First-principles data

According to r2SCAN+rVV10, a substrate-free GeO₂ film (tetragonal rutile, P42/mnm) with (110) orientation and 4 layers of cations (2×1 cell, with 4 H2O taken up on each face per 36 Å² cell) (remark: not checked against measurements) has a surface stress f along the 5.75 Å cell axis (f > 0 for tension) of 0.82 N/m, a surface stress ⊥ 5.75 Å cell edge (+ tensile, − compressive) of -1.26 N/m and a surface shear stress magnitude along the 5.75 Å cell vector of 0.00 N/m.